Relaxed structures from a DFT study of a regular N atom near the interface of Si3N4 on Si(001)

They can include metastable forms and reference structures, such as a clean host or a free molecule. Learned potentials proposed many of the starting structures, and made any amorphous part.

A reaction's end (H19N72Si163, charge +1), relaxed in r2SCAN:
254
Lattice="11.5491 0 0 0 11.5491 0 0.5542 0.4135 28.1478" pbc="T T T"
N 6.861 3.533 0.03
Si 6.561 8.956 0.05
N 11.403 5.034 0.1
N 6.555 10.644 0.125
H 0.109 5.998 0.279
N 4.039 3.935 0.471
N 4.158 0.229 0.578
Si 9.714 0.462 0.801
Si 9.924 4.563 0.985
Si 9.716 8.471 0.978
Si 2.482 3.46 1.151
Si 5.643 3.799 1.217
Si 2.551 11.52 1.241
Si 2.821 7.723 1.322
Si 5.647 11.418 1.416
Si 5.214 7.834 1.549
Si 9.971 2.372 2.218
Si 2.129 5.664 2.341
Si 9.771 6.395 2.38
Si 5.889 5.809 2.509
Si 9.632 10.21 2.486
Si 5.997 1.918 2.578
Si 2.167 9.634 2.572
Si 2.27 1.803 2.708
Si 5.72 9.679 2.931
Si 8.042 2.161 3.723
Si 0.19 6.057 3.697
Si 0.205 2.147 3.787
Si 7.876 6.05 3.771
Si 0.104 9.884 3.762
Si 3.97 5.77 3.885
Si 7.828 9.848 3.953
Si 4.151 1.927 4.054
Si 3.842 9.732 4.218
Si 0.19 4.108 5.103
Si 7.935 4.077 5.112
Si 0.175 7.928 5.134
Si 0.171 0.222 5.19
Si 7.899 0.269 5.223
Si 7.859 7.885 5.239
Si 4.053 3.924 5.296
Si 3.955 7.697 5.313
Si 4.011 0.119 5.491
Si 9.837 4.055 6.506
Si 9.82 7.858 6.543
Si 9.817 0.176 6.595
Si 2.07 4.028 6.555
Si 6.027 4.028 6.552
Si 2.028 7.845 6.606
Si 5.936 7.836 6.592
Si 2.019 0.199 6.684
Si 6.019 0.183 6.68
Si 9.822 2.149 7.906
Si 2.064 5.929 7.947
Si 5.976 5.928 7.947
Si 9.83 5.945 7.918
Si 9.816 9.764 7.942
Si 5.986 2.145 7.972
Si 2.047 2.151 7.978
Si 2.076 9.764 7.968
Si 5.98 9.752 7.966
Si 7.92 2.148 9.304
Si 11.695 2.148 9.339
Si 4.017 2.153 9.285
Si 7.905 5.944 9.284
Si 11.724 5.924 9.324
Si 4.018 5.952 9.272
Si 7.895 9.733 9.328
Si 11.726 9.739 9.343
Si 4.029 9.768 9.296
Si 4.03 0.181 10.58
Si 7.906 0.179 10.586
Si 11.723 0.171 10.613
Si 4.011 4.068 10.669
Si 7.902 4.072 10.69
Si 11.729 4.057 10.732
Si 4.026 7.839 10.686
Si 7.891 7.804 10.714
Si 11.737 7.807 10.731
Si 2.115 0.2 11.937
Si 5.965 0.217 11.902
Si 5.94 4.102 12.011
Si 9.809 11.668 11.956
Si 2.125 4.077 12.088
Si 9.81 4.074 12.076
Si 2.128 7.814 12.105
Si 5.941 7.801 12.071
Si 9.807 7.768 12.089
Si 9.822 2.061 13.247
Si 6.03 9.844 13.231
Si 2.166 2.092 13.337
Si 5.935 2.142 13.264
Si 9.806 9.743 13.329
Si 2.073 9.847 13.299
Si 2.147 5.924 13.599
Si 5.892 5.905 13.558
Si 9.808 5.912 13.585
Si 7.88 2.023 14.523
Si 4.079 9.921 14.49
Si 11.744 2.051 14.575
Si 4.079 2.25 14.731
Si 7.887 9.713 14.669
Si 11.714 9.746 14.693
Si 7.82 5.837 14.916
Si 11.766 5.924 14.98
Si 4.027 5.914 15.117
Si 4.379 0.251 15.86
Si 7.92 11.705 15.899
Si 11.572 11.72 15.942
Si 4.124 8.208 15.997
Si 7.869 3.738 16.078
Si 11.707 3.799 16.099
Si 7.781 7.852 16.149
Si 11.83 7.969 16.25
Si 3.999 3.787 16.597
H 3.095 0.519 16.784
H 9.617 9.791 17.141
Si 9.697 0.692 17.318
Si 9.793 3.163 17.295
Si 9.739 8.302 17.322
Si 2.334 8.678 17.397
Si 6.153 11.682 17.41
Si 5.925 8.518 17.473
Si 1.704 11.773 17.504
Si 6.182 3.213 17.65
Si 1.77 3.311 17.747
N 6.108 10.121 18.189
N 2.047 10.263 18.268
N 6.308 1.538 18.459
N 1.504 1.633 18.517
N 2.77 7.452 18.556
N 5.657 7.374 18.748
H 6.39 6.675 18.84
N 9.803 4.002 18.881
N 6.651 4.33 18.946
H 11.59 7.194 18.907
H 6.799 10.066 18.95
N 1.33 4.521 18.957
N 4.015 5.101 19.431
Si 4.179 6.836 19.418
N 11.108 9.898 19.486
Si 9.901 11.158 19.453
Si 1.356 7.338 19.557
Si 9.798 8.715 19.631
Si 8.225 4.069 19.685
Si 11.321 4.255 19.78
Si 1.216 10.15 19.845
Si 0.722 1.367 20.128
N 8.712 10.074 20.127
Si 6.422 1.681 20.231
Si 5.365 4.295 20.188
N 10.616 0.864 20.309
Si 2.474 4.894 20.274
H 9.993 1.634 20.537
N 7.824 2.622 20.627
N 1.642 8.734 20.565
N 5.099 2.695 20.687
N 0.485 2.937 20.685
N 1.75 6.334 20.826
N 1.565 11.539 20.846
H 4.003 10.282 20.877
N 9.277 7.762 20.994
N 8.389 5.053 21.094
H 6.102 8.637 21.084
N 4.162 7.171 21.191
N 10.948 5.085 21.28
N 5.991 0.557 21.509
Si 2.587 7.725 21.549
H 6.526 5.775 21.608
Si 8.332 9.212 21.62
N 5.78 5.093 21.663
Si 9.588 6.158 21.697
N 3.095 4.372 21.816
N 6.608 9.213 21.755
N 3.983 10.401 21.892
Si 8.29 3.598 22.011
Si 11.242 3.513 22.074
Si 4.882 1.795 22.16
Si 4.291 5.699 22.224
Si 5.695 10.572 22.308
Si 2.652 11.476 22.261
N 3.166 1.579 22.367
N 9.779 2.793 22.394
H 11.596 8.787 22.523
Si 2.504 3.111 22.849
H 11.025 11.57 22.809
N 11.307 7.973 23.053
N 2.413 8.08 23.131
N 0.82 3.049 23.231
N 8.965 9.542 23.236
N 9.287 6.421 23.426
N 7.983 3.814 23.72
N 5.441 2.037 23.814
Si 9.819 8.087 23.843
N 2.101 10.838 23.826
N 10.894 11.524 23.819
N 8.222 0.947 23.858
Si 9.1 2.419 23.918
N 4.222 5.948 23.923
Si 1.103 7.43 23.945
N 6.051 10.826 24.011
N 1.358 5.787 24.095
H 4.442 7.924 24.247
Si 9.229 11.085 24.186
Si 2.671 9.245 24.339
Si 6.588 0.885 24.449
N 3.085 3.532 24.382
H 0.6 5.275 24.541
Si 8.388 5.332 24.492
N 4.307 8.823 24.699
Si 2.826 5.206 24.756
Si 0.798 11.541 24.788
Si 11.982 2.745 24.855
N 7.042 6.308 24.893
Si 5.497 5.644 25.03
N 10.275 2.515 25.083
Si 4.47 2.799 25.075
N 1.405 8.431 25.34
Si 5.561 9.771 25.299
N 1.294 1.487 25.54
N 10.098 8.4 25.563
N 5.241 4.141 25.797
N 11.946 4.088 25.911
N 8.809 10.841 25.859
N 9.115 4.892 26.019
N 6.578 1.015 26.191
N 11.888 10.714 26.157
N 3.926 1.732 26.317
Si 10.305 3.729 26.262
N 6.984 8.844 26.288
Si 11.664 9.036 26.276
Si 8.82 9.229 26.363
N 2.814 5.341 26.494
Si 6.768 7.081 26.454
N 4.747 10.582 26.527
N 5.192 6.522 26.578
Si 2.309 1.719 26.947
Si 5.038 0.637 27.006
H 4.043 10.04 27.009
Si 8.003 11.944 27.036
Si 4.443 5.064 27.079
Si 1.417 4.578 27.169
H 10.259 3.261 27.644
Si 8.584 5.089 27.689
N 7.791 6.588 27.697
Si 12 11.078 27.835
N 9.037 1.334 27.902
N 2.059 3.183 27.944
H 3.001 8.318 28.037
N 11.606 9.248 28.04
N 2.04 11.884 27.999
H 7.756 2.98 28.122
H 8.385 7.317 28.083
N 8.843 9.007 28.071

A reaction's end (H19N72Si163, charge +1), relaxed in HSE06:
254
Lattice="11.5491 0 0 0 11.5491 0 0.5542 0.4135 28.1478" pbc="T T T"
N 6.87 3.529 0.039
Si 6.56 8.943 0.038
N 11.414 5.007 0.11
N 6.55 10.63 0.123
H 0.096 5.98 0.262
N 4.047 3.941 0.473
N 4.157 0.219 0.576
Si 9.71 0.451 0.805
Si 9.929 4.546 0.984
Si 9.717 8.47 0.969
Si 2.492 3.461 1.148
Si 5.647 3.799 1.218
Si 2.55 11.519 1.239
Si 2.819 7.723 1.346
Si 5.643 11.408 1.413
Si 5.213 7.831 1.556
Si 9.964 2.363 2.221
Si 2.128 5.659 2.345
Si 9.773 6.387 2.372
Si 5.888 5.806 2.513
Si 9.631 10.204 2.486
Si 5.99 1.913 2.578
Si 2.167 9.64 2.582
Si 2.268 1.804 2.707
Si 5.716 9.676 2.934
Si 8.034 2.159 3.726
Si 0.185 6.054 3.699
Si 0.2 2.147 3.788
Si 7.877 6.051 3.771
Si 0.1 9.884 3.768
Si 3.966 5.772 3.885
Si 7.824 9.849 3.955
Si 4.146 1.93 4.056
Si 3.838 9.739 4.223
Si 0.178 4.109 5.108
Si 7.926 4.079 5.115
Si 0.165 7.926 5.138
Si 0.161 0.224 5.194
Si 7.891 0.271 5.227
Si 7.85 7.886 5.24
Si 4.042 3.927 5.298
Si 3.944 7.701 5.31
Si 4.002 0.125 5.497
Si 9.823 4.06 6.514
Si 9.807 7.86 6.55
Si 9.806 0.181 6.6
Si 2.058 4.033 6.559
Si 6.014 4.033 6.554
Si 2.018 7.849 6.608
Si 5.922 7.842 6.59
Si 2.007 0.205 6.687
Si 6.009 0.188 6.684
Si 9.805 2.153 7.913
Si 5.952 5.936 7.946
Si 9.806 5.951 7.933
Si 9.799 9.769 7.947
Si 2.032 2.157 7.983
Si 5.969 2.151 7.975
Si 2.049 5.935 7.952
Si 2.062 9.769 7.97
Si 5.964 9.756 7.968
Si 4.001 2.159 9.29
Si 7.9 2.156 9.31
Si 11.679 2.156 9.344
Si 11.709 5.935 9.329
Si 3.999 5.961 9.281
Si 7.869 5.955 9.292
Si 7.875 9.74 9.332
Si 11.71 9.746 9.346
Si 4.012 9.776 9.301
Si 4.011 0.188 10.587
Si 7.875 0.186 10.59
Si 11.705 0.179 10.615
Si 3.989 4.075 10.676
Si 7.859 4.08 10.695
Si 11.71 4.066 10.735
Si 4.007 7.85 10.696
Si 7.855 7.816 10.725
Si 11.724 7.819 10.739
Si 2.094 0.207 11.943
Si 5.939 0.227 11.918
Si 9.784 11.676 11.948
Si 5.903 4.092 12.039
Si 2.104 4.085 12.095
Si 9.776 4.104 12.058
Si 2.113 7.832 12.122
Si 5.909 7.831 12.098
Si 9.783 7.769 12.081
Si 9.752 2.091 13.209
Si 2.134 2.097 13.343
Si 5.864 2.132 13.308
Si 9.761 9.744 13.312
Si 2.067 9.867 13.322
Si 5.97 9.876 13.274
Si 2.138 5.933 13.604
Si 5.878 5.916 13.558
Si 9.797 5.923 13.592
Si 7.838 2.038 14.522
Si 11.672 2.087 14.518
Si 4.039 10.008 14.575
Si 7.858 9.729 14.673
Si 11.675 9.722 14.664
Si 4.01 2.214 14.794
Si 7.809 5.85 14.918
Si 11.762 5.927 14.99
Si 4.026 5.924 15.114
Si 11.362 11.73 15.81
Si 7.887 11.725 15.898
Si 4.132 8.215 15.981
Si 4.134 0.288 16.106
Si 7.865 3.749 16.079
Si 11.718 3.785 16.104
Si 7.776 7.866 16.15
Si 11.833 7.983 16.262
H 1.275 0.271 16.376
Si 4.011 3.817 16.582
H 9.612 9.812 17.136
Si 9.663 0.715 17.333
Si 9.795 3.175 17.29
Si 9.738 8.321 17.316
Si 2.368 8.67 17.397
Si 6.11 11.703 17.401
Si 5.918 8.53 17.471
Si 2.315 0.268 17.605
Si 6.188 3.216 17.658
Si 1.833 3.325 17.73
N 6.11 10.134 18.177
N 2.127 10.255 18.279
N 1.684 1.63 18.501
N 6.314 1.551 18.463
N 2.772 7.431 18.548
N 5.65 7.382 18.742
H 6.389 6.694 18.838
N 9.814 4.001 18.875
N 1.348 4.517 18.942
H 11.595 7.19 18.886
H 6.811 10.082 18.924
N 6.661 4.333 18.95
N 4.027 5.094 19.43
Si 4.181 6.828 19.416
N 11.148 9.878 19.428
Si 9.95 11.139 19.419
Si 1.362 7.328 19.543
Si 9.831 8.705 19.626
Si 8.237 4.07 19.683
Si 11.341 4.243 19.765
Si 1.245 10.144 19.819
Si 0.801 1.359 20.074
N 8.776 10.073 20.134
N 10.693 0.867 20.213
Si 6.437 1.693 20.231
Si 5.379 4.298 20.194
Si 2.485 4.891 20.269
H 10.075 1.634 20.454
N 7.842 2.626 20.62
N 1.646 8.723 20.551
N 5.118 2.7 20.7
N 0.52 2.921 20.657
N 1.751 6.326 20.817
N 1.612 11.529 20.817
H 4.019 10.247 20.893
N 9.311 7.758 20.992
N 8.409 5.05 21.093
H 6.142 8.656 21.067
N 4.159 7.164 21.185
N 10.963 5.058 21.271
N 6.011 0.566 21.51
Si 2.584 7.713 21.54
H 6.542 5.775 21.61
Si 8.37 9.213 21.616
N 5.791 5.102 21.662
Si 9.612 6.149 21.698
N 6.646 9.232 21.736
N 3.109 4.37 21.809
N 4.012 10.403 21.899
Si 8.324 3.589 22.002
Si 11.264 3.483 22.05
Si 4.902 1.793 22.165
Si 4.297 5.697 22.217
Si 5.724 10.578 22.305
Si 2.677 11.473 22.253
N 3.187 1.576 22.36
N 9.802 2.762 22.375
H 11.608 8.757 22.518
Si 2.522 3.107 22.84
H 11.032 11.567 22.817
N 11.317 7.949 23.053
N 2.417 8.078 23.122
N 0.839 3.042 23.216
N 8.989 9.537 23.236
N 9.296 6.416 23.425
N 8.021 3.803 23.706
N 5.454 2.026 23.82
Si 9.831 8.079 23.84
N 2.104 10.84 23.81
N 10.9 11.525 23.824
N 8.238 0.941 23.868
Si 9.127 2.406 23.906
N 4.232 5.94 23.918
Si 1.116 7.422 23.947
N 6.073 10.818 24.01
N 1.378 5.782 24.104
Si 9.24 11.077 24.194
H 4.437 7.923 24.255
Si 2.675 9.249 24.324
N 3.095 3.521 24.377
Si 6.603 0.877 24.455
Si 8.405 5.319 24.489
H 0.624 5.27 24.552
N 4.308 8.829 24.693
Si 12.006 2.748 24.844
Si 2.845 5.194 24.756
Si 0.808 11.543 24.783
N 7.053 6.286 24.895
Si 5.503 5.633 25.026
N 10.301 2.52 25.067
Si 4.478 2.785 25.077
N 1.409 8.44 25.327
Si 5.571 9.765 25.295
N 1.309 1.486 25.535
N 10.105 8.401 25.558
N 5.24 4.134 25.794
N 11.963 4.085 25.906
N 8.811 10.831 25.862
N 9.127 4.881 26.017
N 6.584 1.003 26.193
N 11.897 10.718 26.153
N 3.936 1.718 26.316
Si 10.322 3.722 26.256
N 6.989 8.832 26.285
Si 11.667 9.044 26.265
Si 6.779 7.066 26.45
Si 8.824 9.221 26.361
N 2.825 5.332 26.494
N 4.762 10.569 26.529
N 5.202 6.51 26.568
Si 2.32 1.712 26.946
Si 5.048 0.623 27.007
H 4.048 10.029 26.996
Si 8.005 11.931 27.041
Si 4.45 5.056 27.076
Si 1.431 4.566 27.169
H 10.27 3.239 27.637
Si 8.591 5.079 27.686
N 7.798 6.579 27.697
Si 11.999 11.077 27.832
N 9.036 1.319 27.908
N 2.077 3.176 27.941
N 11.601 9.254 28.028
N 2.038 11.883 28.001
H 7.762 2.976 28.132
H 8.39 7.311 28.076
H 2.995 8.323 28.064
N 8.842 8.995 28.067

A reaction's end (H19N72Si163, charge +1), relaxed in HSE06:
254
Lattice="11.5491 0 0 0 11.5491 0 0.5542 0.4135 28.1478" pbc="T T T"
N 6.869 3.531 0.038
Si 6.56 8.945 0.04
N 11.415 5.007 0.114
N 6.548 10.632 0.122
H 0.094 5.982 0.263
N 4.047 3.942 0.474
N 4.156 0.221 0.577
Si 9.71 0.451 0.806
Si 9.929 4.547 0.986
Si 9.718 8.471 0.969
Si 2.491 3.462 1.15
Si 5.648 3.8 1.219
Si 2.55 11.519 1.241
Si 2.821 7.722 1.346
Si 5.643 11.409 1.415
Si 5.213 7.83 1.558
Si 9.965 2.363 2.221
Si 2.129 5.658 2.347
Si 9.773 6.388 2.374
Si 5.89 5.806 2.514
Si 9.633 10.204 2.487
Si 5.992 1.913 2.578
Si 2.169 9.638 2.584
Si 2.269 1.804 2.708
Si 5.717 9.676 2.934
Si 8.036 2.158 3.725
Si 0.187 6.053 3.701
Si 0.201 2.146 3.789
Si 7.878 6.05 3.773
Si 0.102 9.882 3.769
Si 3.968 5.77 3.887
Si 7.826 9.847 3.955
Si 4.147 1.929 4.057
Si 3.842 9.736 4.226
Si 0.18 4.108 5.109
Si 7.929 4.077 5.114
Si 0.168 7.924 5.14
Si 0.164 0.223 5.193
Si 7.894 0.269 5.225
Si 7.854 7.885 5.241
Si 4.046 3.926 5.3
Si 3.95 7.697 5.315
Si 4.005 0.123 5.497
Si 9.826 4.057 6.514
Si 9.809 0.178 6.599
Si 2.061 4.03 6.559
Si 6.019 4.029 6.555
Si 2.021 7.846 6.61
Si 5.93 7.838 6.595
Si 9.81 7.858 6.551
Si 2.011 0.203 6.687
Si 6.013 0.186 6.682
Si 9.809 2.149 7.912
Si 9.809 5.947 7.931
Si 9.804 9.768 7.947
Si 5.976 2.147 7.975
Si 2.036 2.154 7.983
Si 2.052 5.93 7.954
Si 5.965 5.928 7.95
Si 2.066 9.767 7.97
Si 5.97 9.755 7.968
Si 7.907 2.148 9.31
Si 4.006 2.154 9.288
Si 11.683 2.15 9.344
Si 7.882 5.944 9.303
Si 11.709 5.931 9.33
Si 4.008 5.955 9.277
Si 7.881 9.74 9.333
Si 11.714 9.745 9.345
Si 4.018 9.774 9.299
Si 4.015 0.184 10.588
Si 7.887 0.184 10.597
Si 11.711 0.175 10.618
Si 3.998 4.069 10.672
Si 7.876 4.063 10.706
Si 11.711 4.061 10.734
Si 4.015 7.844 10.688
Si 7.863 7.816 10.723
Si 11.722 7.816 10.736
Si 2.1 0.202 11.946
Si 5.946 0.222 11.917
Si 5.913 4.082 12.036
Si 9.795 11.672 11.959
Si 2.109 4.08 12.083
Si 9.792 4.071 12.081
Si 2.119 7.828 12.105
Si 5.916 7.83 12.092
Si 9.784 7.778 12.085
Si 2.143 2.103 13.338
Si 5.88 2.125 13.309
Si 9.8 2.061 13.259
Si 9.776 9.748 13.331
Si 2.072 9.851 13.314
Si 5.976 9.871 13.273
Si 5.89 5.912 13.546
Si 2.139 5.93 13.584
Si 9.787 5.92 13.574
Si 7.852 2.02 14.525
Si 11.728 2.022 14.58
Si 4.041 10.014 14.562
Si 7.86 9.734 14.678
Si 11.694 9.735 14.672
Si 4.016 2.192 14.782
Si 7.811 5.851 14.92
Si 11.75 5.941 14.951
Si 4.032 5.939 15.087
Si 7.846 11.721 15.919
Si 4.129 8.216 15.967
Si 11.607 11.683 15.952
Si 4.032 0.278 16.116
Si 7.862 3.74 16.071
Si 11.687 3.816 16.061
Si 7.774 7.87 16.153
Si 11.832 7.967 16.238
Si 4.047 3.831 16.539
H 9.63 9.807 17.131
Si 9.683 0.665 17.285
Si 9.789 3.159 17.286
Si 9.746 8.314 17.309
Si 1.976 11.679 17.298
Si 2.356 8.634 17.381
Si 6.037 11.7 17.4
Si 5.907 8.531 17.468
Si 6.189 3.211 17.66
Si 1.841 3.499 17.652
H 0.455 1.654 17.928
N 6.077 10.132 18.181
N 2.103 10.21 18.232
N 1.38 1.597 18.384
N 6.284 1.552 18.464
N 2.766 7.411 18.548
N 5.647 7.376 18.736
H 6.382 6.681 18.819
N 9.809 3.994 18.874
H 11.59 7.207 18.901
H 6.802 10.091 18.905
N 6.655 4.33 18.951
N 1.339 4.543 18.958
N 4.019 5.093 19.437
Si 4.18 6.828 19.415
N 11.14 9.897 19.448
Si 9.921 11.141 19.416
Si 1.361 7.338 19.553
Si 9.832 8.707 19.62
Si 8.23 4.067 19.683
Si 11.325 4.248 19.766
Si 1.257 10.145 19.777
N 8.753 10.059 20.115
Si 0.716 1.331 20.157
Si 6.423 1.694 20.229
Si 5.373 4.298 20.198
N 10.626 0.847 20.292
Si 2.483 4.911 20.287
H 10.005 1.611 20.539
N 1.66 8.741 20.545
N 7.831 2.627 20.623
N 5.107 2.702 20.705
N 0.509 2.922 20.659
N 1.746 6.342 20.834
N 1.624 11.542 20.792
H 4.022 10.267 20.883
N 9.31 7.76 20.989
N 8.406 5.052 21.09
H 6.14 8.67 21.054
N 4.161 7.166 21.184
N 10.96 5.065 21.269
N 6.003 0.568 21.512
Si 2.592 7.731 21.541
H 6.535 5.783 21.604
Si 8.363 9.213 21.609
N 5.789 5.103 21.664
Si 9.605 6.156 21.696
N 6.639 9.231 21.739
N 3.103 4.375 21.817
N 4.007 10.406 21.892
Si 8.312 3.596 22.004
Si 11.258 3.5 22.058
Si 4.898 1.794 22.17
Si 4.297 5.704 22.221
Si 5.72 10.579 22.306
Si 2.677 11.475 22.252
N 3.18 1.578 22.365
N 9.796 2.776 22.377
H 11.606 8.756 22.508
Si 2.519 3.11 22.847
H 11.026 11.553 22.815
N 11.316 7.953 23.05
N 2.418 8.084 23.123
N 0.835 3.046 23.216
N 8.986 9.541 23.228
N 9.292 6.42 23.422
N 8.013 3.808 23.709
N 5.45 2.029 23.822
Si 9.829 8.085 23.836
N 2.099 10.843 23.805
N 10.896 11.528 23.823
N 8.234 0.946 23.866
Si 9.121 2.412 23.908
N 4.231 5.944 23.921
Si 1.115 7.426 23.945
N 6.07 10.82 24.011
N 1.375 5.786 24.108
Si 9.235 11.08 24.191
H 4.433 7.926 24.259
Si 2.672 9.253 24.326
N 3.093 3.525 24.382
Si 6.599 0.879 24.455
Si 8.402 5.325 24.49
H 0.623 5.278 24.564
N 4.306 8.834 24.694
Si 12.003 2.751 24.846
Si 2.843 5.199 24.76
Si 0.804 11.547 24.783
N 7.051 6.291 24.896
Si 5.502 5.637 25.029
N 10.297 2.525 25.066
Si 4.476 2.788 25.081
N 1.406 8.444 25.325
Si 5.569 9.768 25.298
N 1.307 1.488 25.534
N 10.102 8.405 25.554
N 5.239 4.137 25.796
N 11.961 4.088 25.908
N 8.806 10.833 25.858
N 9.126 4.886 26.017
N 6.582 1.006 26.194
N 11.896 10.721 26.152
N 3.934 1.72 26.317
Si 10.319 3.726 26.257
N 6.987 8.835 26.286
Si 11.664 9.046 26.264
Si 8.822 9.224 26.36
N 2.823 5.336 26.497
Si 6.777 7.07 26.452
N 4.758 10.573 26.529
N 5.2 6.513 26.57
Si 2.318 1.713 26.948
Si 5.046 0.625 27.009
H 4.048 10.032 27
Si 8.003 11.933 27.041
Si 4.449 5.059 27.08
Si 1.43 4.567 27.172
H 10.266 3.241 27.637
Si 8.59 5.081 27.687
N 7.798 6.582 27.697
Si 11.999 11.078 27.832
N 9.037 1.319 27.907
N 2.076 3.177 27.942
N 11.6 9.255 28.026
N 2.037 11.883 28.001
H 7.761 2.978 28.13
H 8.389 7.314 28.078
H 2.998 8.322 28.064
N 8.842 8.999 28.065
